Simulation summary

| formula | symmetry | system | theory | remark | result |
|---|---|---|---|---|---|
| amorphous InGaZnO4 (cooled at 270 K/ps) | - | Zn atom (neighbours O at 1.89, 1.91, 1.93 and 2.08 Å; nearest metal Ga at 2.78 Å; 4.06 Å from the defect) at an O vacancy (charge +1; the missing O was bonded to 2 In and 1 Ga; nearest metals Ga at 1.8 Å, In at 2.0 Å, In at 2.5 Å, Ga at 3.5 Å and In at 3.5 Å) | HSE06 on r²SCAN geometries | not checked against measurements; a learned potential made the glass; the isotropic part lacks core polarization; this form is never the stable one in HSE06 | A_iso(⁶⁷Zn) 9.5 MHz; ⁶⁷Zn hyperfine coupling Axx (smallest-magnitude principal value) 8.8 MHz; ⁶⁷Zn hyperfine coupling Ayy (intermediate-magnitude principal value) 8.9 MHz; ⁶⁷Zn hyperfine coupling Azz (largest-magnitude principal value) 10.8 MHz |
| fluorine substituting for oxygen in amorphous indium gallium zinc oxide (In:Ga:Zn = 2:1:2) | - | - | DD-PBE0 | a learned potential made the glass; not checked against measurements; some sites trap no further electrons; some of its traps are shallow in r2SCAN, and may ionise in a larger cell | std. dev. of the charge-state transition level ε(+1/-1) over sites 0.30 eV |
| fluorite-type cobalt disilicide | - | S_{Si} center | DFT (PBEsol) | not checked against measurements | change in defect formation energy at -1.5% volumetric strain under hydrostatic deformation -2 meV; change in defect formation energy at +1.5% volumetric strain under hydrostatic deformation 0 meV; ΔEf at -2% biaxial strain in the (001) plane -2 meV; ΔEf at +2% biaxial strain in the (001) plane -8 meV; formation energy change ΔE_form (uniaxial stress ∥ [100], -1% strain) -1 meV; formation energy change ΔE_form (uniaxial stress ∥ [100], +1% strain) 0 meV |
| gaseous tetraethoxohafnium (Hf(OEt)4) | - | O atom (bonded to C and Hf; one of 4 alike), single molecule in vacuum | r²SCAN ΔSCF on r²SCAN+rVV10 geometries | its lab check passed, but lacked some of these elements | vacuum-referenced O 1s core-level binding energy calibrated against one experimental peak 536.56 eV; ΔBE(O 1s) vs. gas-phase H2O (reference O bonded to 2 H) -3.34 eV; O 1s initial-state shift vs. O bound to 2 H in H2O(g) -0.88 eV; final-state contribution to the O 1s core-level shift relative to O bonded to 2 H in gas-phase H2O -2.46 eV |
| gas-phase dissociative ionization e⁻ + ZnEt(NHMe) → ZnEt + NHMe⁺ (rearranged) + 2 e⁻ | - | - | ωB97M-V//ωB97X-D3(BJ) | not checked against measurements | thermodynamic energy threshold E_thr at 0 K 9.12 eV |
| dissociation of adsorbed HN(CH3)2 into adsorbed CH3NHCH2 and H on the Al/Co-terminated CoAl(110) surface | - | - | r²SCAN+rVV10//rev-vdW-DF2 | the same calculation in rev-vdW-DF2 missed its lab check; the slab's lower magnetic state isn't used | ETS − EIS, with the adsorbed reactant as initial state 0.61 eV; energy of the activated complex relative to the reactant in the gas phase -0.68 eV |
| gaseous C4H3O (SMILES [c]1ccoc1) | - | - | ωB97M-V//ωB97X-D3(BJ) | not checked against measurements | EA_adiab 1.67 eV |
| the gas-phase reaction GeCl3(OiPr) → GeCl2(OiPr) + Cl | - | - | a collision-limit estimate on ωB97M-V//PBE0-D3(BJ) | not checked against measurements | upper bound on log10(k∞/s⁻¹) at 200 °C -24.1; upper bound on log10(k∞/s⁻¹) at 300 °C -16.8; upper bound on log10(k∞/s⁻¹) at 400 °C -11.8 |
| bare NiSi(010), in the setting Pnma, whose b is the shortest axis | - | F atom (in F5Mo; bonded to Mo; one of 2 alike) of reacted MoF6 (split into F4Mo (on Ni and Si) and 2 × F (on Si)), coverage 0.89 per nm² | r²SCAN on r²SCAN+rVV10 geometries | the thin slab distorts; the surface is metastable, as it has a lower form; other products may be lower | ground-state q_Bader(F) -0.56 e; net Bader charge of the core-ionized fluorine atom, core-hole charge included 0.03 e; adsorbate's uptake of Bader electrons in response to core ionisation (overstates the charge transfer) 0.86; max–min spread in initial-state F 1s chemical shifts among like atoms 0.32 eV |
| Sn–O bond cleavage in Sn(OH)3-OSn(OH)3 (a cluster model of SnO2) by F⁻ in aqueous solution | - | no further explicit waters, etchant at 1 mol/L, a path on which the metal first binds the new group | ωB97M-V/SMD//B3LYP-D4 | this method missed its lab check; the change with temperature is unreliable; the metal has fewer neighbors than in many solids, so may react far more easily than its film; the metal may hold too few waters; with so few waters the separated reactants lie too high, so the etchant seems too reactive; ωB97M-V's barriers on metals are below measured ones; forms with a further bridge, which can be much lower, were left out | ΔG‡(80 °C, largest rise from reactants or any earlier minimum) 111.7 kJ/mol; log10 of the per-bond transition state theory rate in s⁻¹ at 80 °C in 1 M etchant -3.7 |
| (100) face of ZnCl2 in the δ phase | - | top Zn atom (originally bonded to 4 Cl) carrying 1 NMe2 (the surface has 1 Cl fewer), simulation cell with a 1.82 nm² cross-section parallel to the surface | r²SCAN+rVV10 | - | q_Bader(Zn) 1.18 e; Q_Bader(ligands, total) -0.43 e; outward atomic displacement of Zn 0.00 Å; shortest bond distance from the Zn atom to the surface 2.28 Å; Nb(Zn–surface), remaining 3 |
| CHNCH2CH2N* dissociation into NCH2CH2N* and CH* on the Al/Ni-terminated NiAl(110) surface | - | - | harmonic transition-state theory on r²SCAN+rVV10//rev-vdW-DF2 | the same calculation in rev-vdW-DF2 missed its lab check on barriers | log10 of the forward rate constant in s⁻¹ at 200 °C 2.9; log10 of the forward rate constant in s⁻¹ at 300 °C 4.8; log10 of the forward rate constant in s⁻¹ at 400 °C 6.1; log10 of the reverse rate constant in s⁻¹ at 300 °C, per site at unit coverages 2.1 |
| NH3 adsorbed on H-terminated diamond(111) (one H per surface C) | - | intact molecule, surface coverage 1.14 nm^-2 | HSE06-D3//r²SCAN+rVV10 | not checked against measurements | adsorbate binding energy Eb (more negative = stronger binding) -0.13 eV |
| platinum at the coincidence-lattice interface between the (001) faces of Mo and TiN | - | one solute per 0.79 nm² of interface, lattice-matched at 8:9 surface cells with a 45° twist, mismatch strain of -0.7% and -0.7% taken up by TiN | r2SCAN meta-GGA | this method missed its lab check; an idealized interface, with no sites tried inside the TiN | Rice-Wang embrittlement energy per solute atom, signed negative for embrittlers and positive for cohesion enhancers, solute ending up on the Mo fracture surface 1.03 eV; ΔW_sep per unit area, solute staying with the Mo slab on separation 0.21 J m-2 |
| NH2/H-terminated Si(100)-(2×1) (one of each per dimer, all NH2 on the same side of the dimer row) | - | Cl atom (bonded to Mo; one of 2 alike) of intact adsorbed MoO2Cl2, adsorbate coverage of 0.85 per nm² | r²SCAN ΔSCF on r²SCAN+rVV10 geometries | its lab check passed, but had no case like this; at best metastable, as a reacted form is lower | binding energy Eb of the chlorine 2p3/2 level with respect to the vacuum level of the surface without adsorbates (calibrated to one measured line) 202.53 eV |
| WC | P-6m2 | free-standing 0.76 nm thick (10-10) film, 6 atomic layers, unlike faces with the top one C-terminated, 300 K, current along [0001] | PBEsol + non-self-consistent spin-orbit coupling on rescaled r²SCAN geometries | not checked against measurements; a lower magnetic state may have been missed; functionals differ widely on its moments | Sharvin conductance per unit width 9.23 G₀/nm; conductance per unit cross-section in the ballistic limit 0.949 ×10¹⁵ S/m²; ballistic conductance per unit area relative to bulk 3.97; conductivity ratio σ/σ_bulk assuming equal, constant relaxation times 2.65 |